Computed values

| compound | symmetry | measured | theory | result |
|---|---|---|---|---|
| Cd2Sn3O8 | No. 12 | - | r2SCAN | calculated density 6.67 g/cm3; energy above the convex hull of competing phases 41 meV per atom; cohesion energy 4.32 eV per atom |
| pyrochlore Lu2Mn2O7 | - | - | r2SCAN | calculated density 8.08 g/cm3; energy above the convex hull of competing phases -81 meV per atom; cohesion energy 6.11 eV per atom |
| zircon LuVO4 | - | density 6.266 g/cm³ (zircon-type, single crystal, 296 K, X-ray density, single-crystal X-ray diffraction) | r2SCAN | calculated density 6.30 g/cm3; energy above the convex hull of competing phases -195 meV per atom; cohesion energy 6.64 eV per atom |
| brownmillerite-type Sr2MnGaO5 | - | - | r2SCAN | calculated density 5.27 g/cm3; energy above the convex hull of competing phases 2 meV per atom; cohesion energy 5.25 eV per atom |
| Ca3Mg2Ni13 | No. 166 | - | r2SCAN+rVV10 | calculated density 6.32 g/cm3; energy above the convex hull of competing phases 19 meV per atom; cohesion energy 4.22 eV per atom; total density of states (TDOS) at EF 0.71 per eV per atom |
| Pb2Bi2Se5 | No. 164 | - | vdW-DF-cx | calculated density 7.96 g/cm3; energy above the convex hull of competing phases 2 meV per atom |
| La4Te3 | I-43d | - | r2SCAN | calculated density 6.95 g/cm3; energy above the convex hull of competing phases 45 meV per atom; cohesion energy 4.75 eV per atom; total density of states (TDOS) at EF 0.34 per eV per atom |
| Ga2GeTe | No. 122 | - | r2SCAN+rVV10 | calculated density 5.39 g/cm3; energy above the convex hull of competing phases -15 meV per atom; cohesion energy 3.38 eV per atom |
| PtGe2 | No. 58 | - | LDA | calculated density 11.03 g/cm3; energy above the convex hull of competing phases -10 meV per atom; total density of states (TDOS) at EF 0.33 per eV per atom |
| rhombohedral V2O3 | - | density 4.87 g/cm³ (corundum, given as specific gravity), cohesive energy 6.21 eV per atom (heats of formation) | r2SCAN | calculated density 5.02 g/cm3; energy above the convex hull of competing phases -38 meV per atom; cohesion energy 6.23 eV per atom |
| Mn2VO5 | No. 62 | - | r2SCAN+U | calculated density 4.06 g/cm3 |
| Mg2ZnTe3 | Cc | - | r2SCAN | calculated density 4.30 g/cm3; energy above the convex hull of competing phases 13 meV per atom; cohesion energy 2.83 eV per atom |